First-principles data

- polar orthorhombic (Pca21) ZrO2 with Te on 12.5% of the cation sites, stress-free, one quasi-random Zr28Te4O64 cell, lowest unconstrained path found for polarization reversal in 32 formula units: r2SCAN+rVV10 volume per cation site (at the transition state) 34.64 Å³, calculated band gap (at the transition state) 3.14 eV
- Sm-doped polar orthorhombic HfO2 (Pca2₁) with Sm on 12.5% of cation sites and charge-compensating vacancies on 3.12% of O sites, stress-free, one quasi-random Hf28Sm4O62 cell, lowest unconstrained path found for polarization reversal in 32 formula units: r2SCAN+rVV10 (remark: 4f levels left out) volume per cation site (at the transition state) 34.37 Å³, calculated band gap (at the transition state) 4.11 eV
- ZrO2, tetragonal, S.G. P42/nmc, 6.25% of cation sites occupied by Ge, clamped to the polar phase's (001) plane at -2% biaxial strain, in its own lowest orientation, one quasi-random Zr30Ge2O64 cell: r2SCAN+rVV10 volume per cation site 32.82 Å³, mean in-plane stress (positive if tensile) -6.5 GPa
- Gd-substituted wurtzite GaN (16.7% cation-site substitution), (0001) film at +1% biaxial strain, one quasi-random Ga40Gd8N48 cell, uniform polarization reversal through the layered hexagonal structure: r2SCAN+rVV10 (remark: 4f levels left out) volume per cation site (at the transition state) 24.29 Å³, c/a ratio (at the transition state) 1.529, calculated band gap (at the transition state) 1.88 eV
- zinc blende GaN with Ca on 4.17% of the cation sites and Ti on 4.17% of the cation sites, stress-free, one quasi-random Ga44Ca2Ti2N48 cell: r2SCAN+rVV10 volume per cation site 23.14 Å³
- silicon-doped wurtzite AlN (6.25% of the cation sites) with 2.08% compensating cation vacancies, (0001) film at -2% biaxial strain, one quasi-random Al44Si3N48 cell: r2SCAN+rVV10 volume per cation site 19.99 Å³, c/a ratio 1.655, mean internal parameter u 0.3762, mean in-plane stress (positive if tensile) -10.3 GPa
- Ga-substituted wurtzite Al0.75Sc0.25N (16.7% cation-site substitution), (0001) film at 0% biaxial strain, one quasi-random Al28Sc12Ga8N48 cell, uniform polarization reversal through the layered hexagonal structure: r2SCAN+rVV10 volume per cation site (at the transition state) 20.57 Å³, c/a ratio (at the transition state) 1.413, calculated band gap (at the transition state) 2.22 eV
- polar orthorhombic (Pca21) Hf0.5Zr0.5O2 with La on 6.25% of the cation sites and compensating vacancies on 1.56% of the O sites, (111) film at -3% biaxial strain, one quasi-random Hf15Zr15La2O63 cell, uniform polarization reversal with the polar and spacer layers swapping roles: r2SCAN+rVV10 volume per cation site (at the transition state) 33.51 Å³, calculated band gap (at the transition state) 3.98 eV
- polar orthorhombic (Pca21) Hf0.5Zr0.5O2 with Ge on 6.25% of the cation sites, (001) film at -3% biaxial strain, one quasi-random Hf15Zr15Ge2O64 cell, uniform polarization reversal with oxygen crossing the cation planes, through Pbcm: r2SCAN+rVV10 volume per cation site (at the transition state) 31.90 Å³, calculated band gap (at the transition state) 4.10 eV
- wurtzite Al0.75Sc0.25N with Gd on 4.17% of the cation sites, stress-free, one quasi-random Al34Sc12Gd2N48 cell: r2SCAN+rVV10 volume per cation site 23.02 Å³, c/a ratio 1.549, mean internal parameter u 0.3917
- antipolar orthorhombic (Pbca) ZrO2 doped with 3.12 cat.% Mg, charge-compensated by oxygen vacancies on 1.56% of the O sites, clamped to the polar phase's (111) plane at -3% biaxial strain, in its own lowest orientation, one quasi-random Zr31MgO63 cell: r2SCAN+rVV10 volume per cation site 32.64 Å³, mean in-plane stress (positive if tensile) -11.2 GPa
- layered hexagonal Ga0.75Sc0.25N doped with 4.17 cat% La, held flat, stress-free, one quasi-random Ga34Sc12La2N48 cell: r2SCAN+rVV10 volume per cation site 23.91 Å³, c/a ratio 1.344